Formula; Symmetry; Case; Theory; Remark; Result
MgSc₂Pd₃; P4/mmm, no. 123; neutral Sc vacancy, simulation box of 24 atoms; optB86b-vdW; -; density of states N(E) averaged over approximately EF ± 0.4 eV 0.560 states/eV per atom
Ag₄CuIn; P4/mmm, no. 123; Mg dopant on an Ag site (13-fold site), substitution level 1/16; HSE; doubtful; density of states N(E) averaged over approximately EF ± 0.4 eV 0.266 states/eV per atom
Mo₂V₂STe₇; P3m1, no. 156; Al dopant on a vanadium site (6-fold site), substitution level 1/6; rVV10; -; "density of states N(E) averaged over approximately EF ± 0.4 eV 0.562 states/eV per atom; DOS spin polarization near EF 16.20 %; total spin moment ms of the cell 5.429 Bohr magnetons; largest atomic spin magnetic moment 1.154 Bohr magnetons"
Ti5Ru6Al; Immm; neutral Ti vacancy (site 1 of 3), 24-atom cell; AM05; -; density of states N(E) averaged over approximately EF ± 0.4 eV 0.619 states/eV per atom
ScNi4Pt; Cmmm; -; GGA-PBEsol; -; density of states N(E) averaged over approximately EF ± 0.4 eV 1.102 states/eV per atom
Y₂Ir₄RhB₄; Fmmm, no. 69; C dopant on a B site, 8.33% C substitution; r²SCAN-L; doubtful: the average over energy may be far from the value at the Fermi level itself, and can even change the other way; density of states N(E) averaged over approximately EF ± 0.4 eV 0.295 states/eV per atom
Ru₂IrCo₂; R3m, no. 160; Au dopant on a Co site (next to 6 Co and 6 Ru), 25% Au substitution; r²SCAN; -; "density of states N(E) averaged over approximately EF ± 0.4 eV 1.007 states/eV per atom; DOS spin polarization near EF -10.59 %; largest atomic spin magnetic moment 2.053 Bohr magnetons"
Na₂NiH₄; I4/mmm, no. 139; neutral Li in an interstitial position, simulation box of 35 atoms; LDA; -; density of states N(E) averaged over approximately EF ± 0.4 eV 0.165 states/eV per atom
WC-type NbN; P6̄m2, no. 187; Ag dopant on a Nb site, substitution level 1/27; vdW-DF2; doubtful: the average over energy may be far from the value at the Fermi level itself, and can even change the other way; density of states N(E) averaged over approximately EF ± 0.4 eV 0.165 states/eV per atom
Ti2TaSn; P4/mmm; neutral Ta-on-Ti antisite, 32-atom cell; r²SCAN; -; density of states N(E) averaged over approximately EF ± 0.4 eV 0.727 states/eV per atom
FeIr₆Pt; P4/mmm, no. 123; neutral Pt vacancy, simulation box of 32 atoms; vdW-DF-cx; -; "density of states N(E) averaged over approximately EF ± 0.4 eV 1.205 states/eV per atom; DOS spin polarization near EF 11.75 %; largest atomic spin magnetic moment 2.335 Bohr magnetons"
CoPd₇; C2/m, no. 12; -; GGA-PBEsol; -; "density of states N(E) averaged over approximately EF ± 0.4 eV 1.409 states/eV per atom; DOS spin polarization near EF -34.90 %; largest atomic spin magnetic moment 2.164 Bohr magnetons"
RhPt₈; I4/mmm, no. 139; Pd dopant on a Pt site (next to 11 Pt and 1 Rh), substitution level 1/24; r²SCAN+SOC; -; density of states N(E) averaged over approximately EF ± 0.4 eV 1.442 states/eV per atom
Ag9Zn2Al; P4/mmm; neutral Ag vacancy (site 1 of 4), 24-atom cell; r²SCAN; doubtful; density of states N(E) averaged over approximately EF ± 0.4 eV 0.263 states/eV per atom
Sr₂PdNi₃As₄; P4̄m2, no. 115; Sb dopant on an As site (site 3 of 3), 12.5% Sb substitution; r²SCAN+rVV10; -; density of states N(E) averaged over approximately EF ± 0.4 eV 0.559 states/eV per atom
PtAg₃; Pm3̄m, no. 221; Fe dopant on a Pt site, substitution level 1/8; r²SCAN; doubtful: the run may have ended in a false, metastable or unconverged electronic or spin state; "density of states N(E) averaged over approximately EF ± 0.4 eV 0.348 states/eV per atom; DOS spin polarization near EF -28.52 %"
Y₂Cu₄AlGa₃; Amm2, no. 38; -; GGA-PBEsol; -; "density of states N(E) averaged over approximately EF ± 0.4 eV 0.445 states/eV per atom; mixing enthalpy with respect to I4/mmm YCu₂Ga₂ and I4/mmm YCu₂Al₂ -6.715 meV/atom"
MnFe₆Ga; P6̄m2, no. 187; neutral Fe vacancy (site 2 of 2), simulation box of 24 atoms; r²SCAN+rVV10; -; "density of states N(E) averaged over approximately EF ± 0.4 eV 0.667 states/eV per atom; DOS spin polarization near EF -50.36 %; total spin moment ms of the cell 57.32 Bohr magnetons; largest atomic spin magnetic moment 3.912 Bohr magnetons"
Fe₆CoPt; P4/mmm, no. 123; Mn dopant on a Fe site (site 3 of 3), 8.33% Mn substitution; GGA-PBEsol; -; "density of states N(E) averaged over approximately EF ± 0.4 eV 0.887 states/eV per atom; DOS spin polarization near EF -18.64 %; total spin moment ms of the cell 35.9 Bohr magnetons; largest atomic spin magnetic moment 2.651 Bohr magnetons"
BaHf4S8; R-3m; -; GGA-PBEsol; -; density of states N(E) averaged over approximately EF ± 0.4 eV 0.318 states/eV per atom
Fe₆In₂SnPb₃; Imm2, no. 44; -; r²SCAN; not the ground state; "density of states N(E) averaged over approximately EF ± 0.4 eV 0.551 states/eV per atom; DOS spin polarization near EF -28.21 %; G_VRH 41.78 GPa; isotropic Young's modulus in the Voigt–Reuss–Hill (VRH) scheme 105.0 GPa; largest atomic spin magnetic moment 2.737 Bohr magnetons; mixing enthalpy with respect to P6/mmm Fe₃InSn₂ and P6/mmm Fe₃InPb₂ 6.31 meV/atom"
PtNi₄; I4/m, no. 87; neutral H in an interstitial position, simulation box of 30 atoms; vdW-DF-C09; -; "density of states N(E) averaged over approximately EF ± 0.4 eV 1.489 states/eV per atom; DOS spin polarization near EF -52.41 %; total spin moment ms of the cell 16.44 Bohr magnetons; largest atomic spin magnetic moment 0.641 Bohr magnetons"
CaScS₂; R3̄m, no. 166; -; GGA-PBEsol; -; density of states N(E) averaged over approximately EF ± 0.4 eV 0.395 states/eV per atom
Ni₇SiAl₈; Fd3̄m, no. 227; two solute atoms far from each other; GGA-PBEsol; -; "density of states N(E) averaged over approximately EF ± 0.4 eV 0.341 states/eV per atom; pair binding energy (negative = bound) 0.375 eV"
CuPS; Pnma, no. 62; -; r²SCAN+SOC; -; density of states N(E) averaged over approximately EF ± 0.4 eV 0.077 states/eV per atom
LaPd₂Sb₂; Cmme, no. 67; -; GGA-PBEsol; -; density of states N(E) averaged over approximately EF ± 0.4 eV 0.400 states/eV per atom
RhPdCuAl; F4̄3m, no. 216; -; TPSS; -; density of states N(E) averaged over approximately EF ± 0.4 eV 0.364 states/eV per atom
YSb₄Te₇; P3̄m1, no. 164; Pb dopant on a Sb site (3-fold site), substitution level 1/12; r²SCAN+rVV10; -; density of states N(E) averaged over approximately EF ± 0.4 eV 0.341 states/eV per atom
TaRhP; Pnma, no. 62; -; HSEsol; -; density of states N(E) averaged over approximately EF ± 0.4 eV 0.406 states/eV per atom
Sc₂Hf₃N₄; P3̄m1, no. 164; Bi dopant on a Hf site (3-fold site), substitution level 1/12; LDA; -; density of states N(E) averaged over approximately EF ± 0.4 eV 0.290 states/eV per atom
Ba₄Ag₂Ga; R3̄m, no. 166; -; r²SCAN; -; density of states N(E) averaged over approximately EF ± 0.4 eV 0.745 states/eV per atom
CoNiSi; Pnma, no. 62; -; HSEsol; -; density of states N(E) averaged over approximately EF ± 0.4 eV 0.530 states/eV per atom